At the DFT (PBEsol) level, alpha-silver gallium oxide (+1.5% biaxial strain in the (0001) plane) shows a me* of 0.32 m0.
At the HSE06 hybrid DFT level, akimotoite (magnesium metasilicate) shows a me* of 0.40 m0.
At the r2SCAN+D3(BJ) level, C22H12S4 (P-1) (at 3 GPa) (remark: doubtful: the cell isn't fully relaxed) shows a me* of 2.50 m0.
According to r2SCAN+D3(BJ), C4H9NO2Se (P-1, triclinic) (+1% uniaxial strain along [010]) (remark: doubtful) has a me* of 2.12 m0.
According to DFT (PBEsol), Sc2O2Se (Immm, orthorhombic) has a me* of 1.57 m0.
According to DFT (PBEsol), Pb2HgS2Cl2 (C2/m, monoclinic) (+3% biaxial strain in the (001) plane) (remark: doubtful: it relaxed to a cell whose proportions differ from the given one's by over 8%) has a me* of 0.47 m0.
At the DFT (PBEsol) level, chalcopyrite ZnSiAs2 (I-42d) (+3.6% uniaxial strain along [001]) shows a me* of 0.07 m0.
According to HISS, tialite (aluminium titanate) has a me* of 2.39 m0.
According to GAM, MgBe2Zn2S5 (R3m) (-2% biaxial strain in the (10-10) plane) has a me* of 0.31 m0.
According to rev-vdW-DF2, Pt3PdS8 (R-3m, rhombohedral) has a me* of 0.34 m0.
At the HSE06+D3(BJ) level, niobium pentaiodide (NbI5) (P-1, triclinic) (at 8 GPa) (remark: doubtful) shows a me* of 1.14 m0.
At the r2SCAN meta-GGA level, YNbNi2Sn2 (R3m, rhombohedral) shows a me* of 0.52 m0.
At the DFT (PBEsol) level, MgZn3SeTe3 (P3m1, trigonal) shows a me* of 0.11 m0.
At the HSE06 hybrid DFT level, Nb2SbO7F (Cmmm, orthorhombic) shows a me* of 0.34 m0.
At the r2SCAN+D3(BJ) level, C2H12F6N2Si (C2/c) shows a me* of 1.00 m0.
At the DFT-LDA level, Sr3Sb2O4Te2 (R-3m) shows a me* of 0.45 m0.